CH$_3$CH(CH$_3$)N adsorbed on the Al/Ni-terminated NiAl(110) surface
functional: r2SCAN+rVV10//rev-vdW-DF2
remark: the same calculation in rev-vdW-DF2 missed its lab check
formation energy (against CH4(g), NH3(g) and H2(g)): 1.69 eV

aqueous conversion of [Zr(HPO4)(OH)3(H2O)2]⁻ (distorted octahedral, singlet, ligand bound by 1 phosphoryl O, protonated at phosphoryl O) to [Zr(HPO4)(OH)3(H2O)]⁻ (octahedral, singlet, ligand bound by 2 phosphoryl O, protonated at phosphoryl O), balanced by liquid water; ligand, in any protonation state: phosphate
functional: ωB97M-V/SMD//B3LYP-D4 with no outer waters
remark: not checked against measurements
standard Gibbs energy change at 25 °C: 0.0 kJ/mol